Within MS-PBEl, As_C (site 1 of 3) in SnSi5C3Ge3 (Pmm2) (substituted fraction x = 1/12) (remark: doubtful: it includes the strain energy of another functional's geometry) is found to have an energy of substitution of -0.51 eV.